Simulation summary

crystal, case, theory, remark, result
isolated neutral Na–Mo atom pair, "lowest electronic state found, relative to the separated-atom limit", scalar-relativistic r2SCAN, not checked against measurements, V(r = 1.8 Å) 4.328 eV; V(r = 2 Å) 2.055 eV; V(r = 2.2 Å) 0.812 eV; V(r = 2.4 Å) 0.104 eV; V(r = 2.6 Å) -0.291 eV
isolated neutral Al–Cl atom pair, "lowest electronic state found, relative to the separated-atom limit", scalar-relativistic ωB97M-V, not checked against measurements, V(r = 1.5 Å) 2.604 eV; V(r = 1.6 Å) -0.688 eV; V(r = 1.8 Å) -4.061 eV
isolated neutral As–Pt atom pair, "lowest electronic state found, relative to the separated-atom limit", scalar-relativistic CCSD(T), not checked against measurements, V(r = 0.5 Å) 3062.3 eV; V(r = 0.6 Å) 1600.7 eV; V(r = 0.7 Å) 896.0 eV; V(r = 0.8 Å) 533.5 eV; V(r = 0.9 Å) 329.2 eV; V(r = 1 Å) 205.9 eV
isolated neutral K–Te atom pair, "lowest electronic state found, relative to the separated-atom limit", scalar-relativistic r2SCAN, not checked against measurements, V(r = 1.2 Å) 84.13 eV; V(r = 1.3 Å) 57.62 eV; V(r = 1.4 Å) 39.39 eV; V(r = 1.5 Å) 27.13 eV; V(r = 1.6 Å) 18.86 eV; V(r = 1.8 Å) 8.992 eV
isolated neutral Cr–Pd atom pair, "lowest electronic state found, relative to the separated-atom limit", scalar-relativistic Hartree-Fock, not checked against measurements, V(r = 0.6 Å) 1004.7 eV; V(r = 0.7 Å) 551.7 eV; V(r = 0.8 Å) 317.1 eV; V(r = 0.9 Å) 190.8 eV; V(r = 1 Å) 118.6 eV; V(r = 1.1 Å) 75.45 eV
isolated neutral K–Sb atom pair, "lowest electronic state found, relative to the separated-atom limit", scalar-relativistic Hartree-Fock, not checked against measurements, V(r = 2 Å) 6.662 eV; V(r = 2.2 Å) 4.066 eV; V(r = 2.4 Å) 2.133 eV; V(r = 2.6 Å) 1.028 eV; V(r = 2.8 Å) 0.388 eV
isolated neutral Al–Si atom pair, "lowest electronic state found, relative to the separated-atom limit", scalar-relativistic PBE0, not checked against measurements, V(r = 0.4 Å) 882.5 eV; V(r = 0.45 Å) 682.1 eV; V(r = 0.5 Å) 528.7 eV; V(r = 0.6 Å) 298.9 eV; V(r = 0.7 Å) 176.4 eV; V(r = 0.8 Å) 110.0 eV
isolated neutral Mg–Ta atom pair, "lowest electronic state found, relative to the separated-atom limit", scalar-relativistic MP2, "not checked against measurements; lacks spin-orbit coupling, which matters here", V(r = 1.5 Å) 15.47 eV; V(r = 1.6 Å) 11.26 eV; V(r = 1.8 Å) 5.885 eV; V(r = 2 Å) 2.886 eV; V(r = 2.4 Å) 0.522 eV; V(r = 2.6 Å) -0.019 eV
isolated neutral Cr–Lu atom pair, "lowest electronic state found, relative to the separated-atom limit", scalar-relativistic Hartree-Fock, not checked against measurements, V(r = 1.3 Å) 36.66 eV; V(r = 1.4 Å) 24.84 eV; V(r = 1.5 Å) 17.34 eV; V(r = 1.6 Å) 12.38 eV; V(r = 1.8 Å) 6.524 eV; V(r = 2 Å) 3.649 eV
isolated neutral Sc–Cr atom pair, "lowest electronic state found, relative to the separated-atom limit", scalar-relativistic PBE0, not checked against measurements, V(r = 0.2 Å) 9542.6 eV; V(r = 0.25 Å) 5952.9 eV; V(r = 0.3 Å) 3859.1 eV; V(r = 0.35 Å) 2583.1 eV; V(r = 0.4 Å) 1795.7 eV; V(r = 0.45 Å) 1296.5 eV
an isolated pair of neutral Mn and Zr atoms, "lowest electronic state found, relative to the separate atoms", scalar-relativistic r2SCAN, not checked against measurements, V(r = 0.6 Å) 923.6 eV; V(r = 0.7 Å) 527.0 eV; V(r = 0.8 Å) 293.2 eV
isolated neutral Pd–Te atom pair, "lowest electronic state found, relative to the separated-atom limit", scalar-relativistic ωB97M-V, not checked against measurements, V(r = 0.8 Å) 664.4 eV; V(r = 0.9 Å) 418.3 eV; V(r = 1 Å) 269.8 eV; V(r = 1.1 Å) 174.2 eV; V(r = 1.2 Å) 111.3 eV; V(r = 1.3 Å) 70.98 eV
isolated neutral Cs–Lu atom pair, "lowest electronic state found, relative to the separated-atom limit", scalar-relativistic Hartree-Fock, not checked against measurements, V(r = 2.6 Å) 2.019 eV; V(r = 2.8 Å) 1.082 eV; V(r = 3 Å) 0.506 eV; V(r = 3.25 Å) 0.083 eV
isolated neutral F–Os atom pair, "lowest electronic state found, relative to the separated-atom limit", scalar-relativistic ωB97M-V, "not checked against measurements; lacks spin-orbit coupling, which matters here", V(r = 0.8 Å) 169.3 eV; V(r = 0.9 Å) 98.66 eV; V(r = 1 Å) 57.80 eV; V(r = 1.1 Å) 32.93 eV; V(r = 1.2 Å) 17.56 eV; V(r = 1.3 Å) 8.240 eV
isolated neutral Rh–Tl atom pair, "lowest electronic state found, relative to the separated-atom limit", scalar-relativistic ωB97M-V, "not checked against measurements; lacks spin-orbit coupling, which matters here", V(r = 1.1 Å) 192.6 eV; V(r = 1.2 Å) 125.8 eV; V(r = 1.3 Å) 82.39 eV; V(r = 1.4 Å) 53.50 eV; V(r = 1.5 Å) 34.22 eV; V(r = 1.6 Å) 21.34 eV
isolated neutral He–Ba atom pair, "lowest electronic state found, relative to the separated-atom limit", scalar-relativistic CCSD(T), not checked against measurements, V(r = 2.4 Å) 0.494 eV; V(r = 2.6 Å) 0.355 eV; V(r = 2.8 Å) 0.269 eV; V(r = 3 Å) 0.207 eV; V(r = 3.25 Å) 0.147 eV; V(r = 3.5 Å) 0.101 eV